PET-OMat-S (machine-learned potential) predicts that ZrNb3Mo2C3 (zirconium niobium molybdenum carbide) (P3m1) has a bulk modulus of 202 GPa. r2SCAN meta-GGA gives WO2 (tungsten oxide) (Pa-3) a bulk modulus of 324 GPa. PBE+D3 predicts that Cs2PbF6 (Fm-3m) has a bulk modulus of 17 GPa. PET-OMat-S (machine-learned potential) predicts that ordered Hf0.5Zr0.5NiAl (P-62m) has a bulk modulus of 133 GPa. SevenNet-0 (machine-learned potential) gives ordered Mg0.5Hg0.5Se0.5Te0.5 (P3m1) a bulk modulus of 38 GPa. SevenNet-0 (machine-learned potential) gives InAlO3 (indium aluminum oxide) (R32) a bulk modulus of 179 GPa. r2SCAN meta-GGA gives Mg3S2Te (P3m1) a bulk modulus of 49 GPa. PET-MAD-S 1.6 (machine-learned potential) gives LuNaSSe (I41md) a bulk modulus of 54 GPa. optB88-vdW gives Al3PAs2 (I-4m2) a bulk modulus of 72 GPa. SevenNet-l3i5 (machine-learned potential) gives SrTiO3 (strontium titanium oxide) (Pm-3m) (lattice fixed to that of SrMnO3) a bulk modulus of 214 GPa. In experiments on unstrained SrTiO3 (Pm-3m), the bulk modulus is 179 GPa. GFN1-xTB (tight binding) gives Si a bulk modulus of 84 GPa. Measurements on it find a bulk modulus of 99 GPa (experimental reference value). PET-OMAD-S (machine-learned potential) gives ordered Ta0.5Nb0.5P (P-6) a bulk modulus of 144 GPa. SevenNet-l3i5 (machine-learned potential) predicts that Fe3CoPt3Ni5 intermetallic (Pmm2) has a bulk modulus of 198 GPa. DFT (PBE) predicts that ordered AlAs0.5Sb0.5 (P-4m2) has a bulk modulus of 56 GPa. MACE-MPA-0 (machine-learned potential) predicts that Mo3Fe3Al2 (R-3m) has a bulk modulus of 184 GPa. DFT (PBEsol) predicts that RbLiS (rubidium lithium sulfide) (P63/mmc) (lattice fixed to that of KLiS) has a bulk modulus of 42 GPa. PET-OMAD-S (machine-learned potential) gives γ-TiAl (P4/mmm) (on the lattice of TiGa) a bulk modulus of 126 GPa. As measured, unstrained TiAl (γ, P4/mmm) has a bulk modulus of 110 GPa (298 K). r2SCAN meta-GGA gives TiNbMo2 intermetallic (Fm-3m) a bulk modulus of 200 GPa. MACE-MPA-0 (machine-learned potential) predicts that Sr4BiSb (Cmcm) has a bulk modulus of 27 GPa. PET-MAD-S 1.6 (machine-learned potential) gives NbVSiGe (Pmmm) a bulk modulus of 151 GPa. DFT (PBEsol) predicts that BiBa2NbO6 (P4/mmm) has a bulk modulus of 121 GPa. r2SCAN meta-GGA gives purple plague (AuAl2) (Fm-3m) a bulk modulus of 120 GPa. r2SCAN meta-GGA predicts that TiSiC2 (R3m) has a bulk modulus of 191 GPa. DFT-LDA predicts that SrCaO2 (R-3m) has a bulk modulus of 115 GPa.